Computed values

With PBEsol, we obtain for Zn$_{2}$SSe (#115) a ρ$_{calc}$ of 4.829 g/cm³, a mean NN distance of 2.361 Å, a cell parameter a of 3.889 Å, a lattice constant c of 5.498 Å and a mean distance between the zinc site and the 4 closest atoms of 2.382 Å.